DFT results

Compound; Space group; System; Theory; Remark; Result
B1 Bi2 Sc4(001); I4/mmm; t_film = 7.5 Å; DFT-r2SCAN; -; density of states within about 0.2 eV of the Fermi level 0.764 states/eV per atom
Ge1 Nb1 Ni1(100); Pnma; t_film = 9.4 Å; optB86b-vdW; -; density of states within about 0.2 eV of the Fermi level 0.929 states/eV per atom
RbCo3O6; C2/m; -; DFT-r2SCAN; -; "density of states within about 0.2 eV of the Fermi level 0.486 states/eV per atom; spin polarisation near the Fermi level -99.74 %; shear modulus (Hill average) 27.15 GPa; Young's modulus (Hill average) 72.54 GPa; largest spin moment on one atom 0.551 μB; Poisson's ratio (Hill average) 0.336"
Al1 N2 W1; P3m1; -; optB86b-vdW; -; density of states within about 0.2 eV of the Fermi level 0.249 states/eV per atom
As1 Co1 Nb1(010); Pnma; t_film = 5.6 Å; vdW-DF2; -; density of states within about 0.2 eV of the Fermi level 1.026 states/eV per atom
Cr2 Ta1 W1(110); Fm-3m; t_film = 4.3 Å; DFT-r2SCAN; -; density of states within about 0.2 eV of the Fermi level 1.179 states/eV per atom
V10Co; C2/m; (001) surface, 11.1 Å film; DFT-PBEsol; -; density of states within about 0.2 eV of the Fermi level 1.219 states/eV per atom
NbAu4; I4/mmm; (101) surface, 8.6 Å film; HSEsol; -; density of states within about 0.2 eV of the Fermi level 0.417 states/eV per atom
In3Sn; I4/mmm; -; optB88-vdW; -; "density of states within about 0.2 eV of the Fermi level 0.465 states/eV per atom; mean Fermi velocity 12.76 10⁵ m/s"
Ga1 Ge1 Pt1(110); F-43m; t_film = 10.5 Å; DFT-PBEsol; doubtful; density of states within about 0.2 eV of the Fermi level 0.397 states/eV per atom
Sb1 Y2(100); I4/mmm; t_film = 6.6 Å; r²SCAN+D3(BJ)-ATM+SOC; -; density of states within about 0.2 eV of the Fermi level 1.150 states/eV per atom
Au3 In1 Sb2(110); I4/mmm; t_film = 8.4 Å; DFT-HSE06; doubtful; density of states within about 0.2 eV of the Fermi level 0.367 states/eV per atom
Hg2 U1(10-10); P6/mmm; t_film = 13.2 Å; DFT-HSE06; -; "density of states within about 0.2 eV of the Fermi level 0.455 states/eV per atom; spin polarisation near the Fermi level 1.08 %; largest spin moment on one atom 2.818 μB"
Y3Au2Zn3; Cmcm; (110) surface, 8.1 Å film; DFT-r2SCAN; -; density of states within about 0.2 eV of the Fermi level 0.755 states/eV per atom
La6 Pt1 Zn5(100); Cmmm; t_film = 7.8 Å; DFT-HSE06; -; density of states within about 0.2 eV of the Fermi level 0.702 states/eV per atom
Co3 Ni1 Pd1; Cmcm; -; r²SCAN+rVV10; -; "density of states within about 0.2 eV of the Fermi level 0.738 states/eV per atom; spin polarisation near the Fermi level -62.93 %; largest spin moment on one atom 2.017 μB"